- Pb2MgGeSe3S (Pmm2): GGA-PBEsol energy of mixing from Pb2MgGeS4 and Pb2MgGeSe4 in the Pmm2 structure 9.314 meV/atom
- Pb2MgGeSe2S2 (C2): r²SCAN (remark: doubtful: the cell and its end members may not have kept one structure) energy of mixing from Pb2MgGeS4 and Pb2MgGeSe4 in the Pmm2 structure 4.949 meV/atom